First-principles data

crystal; method; remark; thermochemical reaction threshold ΔE(0 K) [eV]
gas-phase dissociative ionization e⁻ + PCl2(OtBu) → PCl2 + OtBu⁺ (rearranged) + 2 e⁻; B2GP-PLYP-D3(BJ)//ωB97X-D3(BJ); not checked against measurements; 9.53
gas-phase electron-impact dissociative ionization e + HfCl3(NH2) → HfCl2(NH2)⁺ + Cl + 2e; r²SCAN-D4//ωB97X-D3(BJ); not checked against measurements; 12.38